Calculated properties

HfTa2C3 (P-3m1), neutral C-site vacancy (V_{C}) (next to 6 Ta), periodic cell with 24 atoms | PBEsol | density of states within about 0.4 eV of the Fermi level 0.286 states/eV per atom
TiOsP (P31m), neutral P vacancy (next to 3 Os and 6 Ti), 27-atom cell | PBEsol | density of states within about 0.4 eV of the Fermi level 0.521 states/eV per atom
TiNbCo4 (F-43m), Zr-for-Nb substitution (Zr_{Nb}), 1 out of 4 | PBE | density of states within about 0.4 eV of the Fermi level 1.491 states/eV per atom | spin polarisation near the Fermi level -13.18 % | largest spin moment on one atom 0.449 μB
Ga4C (R-3m), neutral C-site vacancy (V_{C}) (2-fold site), periodic cell with 30 atoms | r2SCAN | density of states within about 0.4 eV of the Fermi level 0.269 states/eV per atom
PtPdSe4 (P2/m), neutral H interstitial (H_{i}), periodic cell with 24 atoms | optB88-vdW | density of states within about 0.4 eV of the Fermi level 0.381 states/eV per atom
Ga2Al2NAs3 (Pm) | PBE (remark: doubtful) | density of states within about 0.4 eV of the Fermi level 0.129 states/eV per atom
VMoS2Se2 (P3m1) | PBE+D3(BJ) | density of states within about 0.4 eV of the Fermi level 0.296 states/eV per atom | spin polarisation near the Fermi level -19.90 % | largest spin moment on one atom 0.741 μB
Ta3NbS7Se (P3m1) | r2SCAN+D3(BJ) (remark: doubtful) | density of states within about 0.4 eV of the Fermi level 0.625 states/eV per atom
TiGeSi (Fdd2), Zr-for-Ti substitution (Zr_{Ti}), dopant: Zr, 8.33% | LDA | density of states within about 0.4 eV of the Fermi level 0.367 states/eV per atom
TaNbAsP (Imm2), Si substituting for P, 20% Si | PBE | density of states within about 0.4 eV of the Fermi level 0.297 states/eV per atom
InAlAsSb (P3m1), neutral Sb-on-Al antisite (Sb_{Al}), periodic cell with 36 atoms | PBEsol | density of states within about 0.4 eV of the Fermi level 0.076 states/eV per atom
Sr2TiFeO6 (Fm-3m), Ba-for-Sr substitution (Ba_{Sr}), 1 out of 8 | PBEsol | density of states within about 0.4 eV of the Fermi level 0.301 states/eV per atom | spin polarisation near the Fermi level -91.37 % | net spin moment of the cell 8 μB | largest spin moment on one atom 1.525 μB
RuCuAl4 (R-3m), Si-for-Al substitution (Si_{Al}) (next to 1 Cu and 3 Ru), 1 out of 16 | LDA (remark: doubtful: the average over energy may be far from the value at the Fermi level itself, and can even change the other way) | density of states within about 0.4 eV of the Fermi level 0.376 states/eV per atom
MoSi2-type Hf2Cu (I4/mmm), neutral H interstitial (H_{i}), -0.8% biaxial strain in the (001) plane, 27-atom supercell | r2SCAN | density of states within about 0.4 eV of the Fermi level 0.497 states/eV per atom
θ-Al2Cu (I4/mcm) | PBE | density of states within about 0.4 eV of the Fermi level 0.350 states/eV per atom
A15 Zr3Sn (Pm-3n) | PBEsol | density of states within about 0.4 eV of the Fermi level 1.281 states/eV per atom
Hf2Mo2SeTe7 (Pm) | rev-vdW-DF2 | density of states within about 0.4 eV of the Fermi level 0.360 states/eV per atom
Pt5Pd2NiSi8 (Pm), Ga-for-Si substitution (Ga_{Si}) (site 1 of 8), dopant: Ga, 6.25% | PBE | density of states within about 0.4 eV of the Fermi level 0.257 states/eV per atom
ZrSnTe (P4/nmm), neutral Sn-site vacancy (V_{Sn}), periodic cell with 24 atoms | RPBE | density of states within about 0.4 eV of the Fermi level 0.380 states/eV per atom
Si2CGe (P3m1) | PBEsol | density of states within about 0.4 eV of the Fermi level 0.178 states/eV per atom
Au5Sn (R32), Cu-for-Au substitution (Cu_{Au}) (next to 9 Au and 3 Sn), dopant: Cu, 20% | PBE | density of states within about 0.4 eV of the Fermi level 0.281 states/eV per atom
B1 InN, O-for-N substitution (O_{N}), dopant: O, 25% | PBEsol+SOC | density of states within about 0.4 eV of the Fermi level 0.151 states/eV per atom
MnSb(11-20) surface (P63/mmc), thickness t = 8.0 Å | r2SCAN | density of states within about 0.4 eV of the Fermi level 0.436 states/eV per atom | spin polarisation near the Fermi level 17.92 % | largest spin moment on one atom 4.044 μB
PtNiTe2 (P-3m1), neutral Pt-on-Ni antisite, 36-atom cell | PBEsol | density of states within about 0.4 eV of the Fermi level 0.638 states/eV per atom